ordered LiMg<sub>0.5</sub>Zn<sub>0.5</sub>H<sub>3</sub> in No. 146, 6 GPa by DFT (PBEsol) (remark: without LO-TO splitting) → maximum zone-center phonon frequency (no LO-TO splitting) 1532 cm-1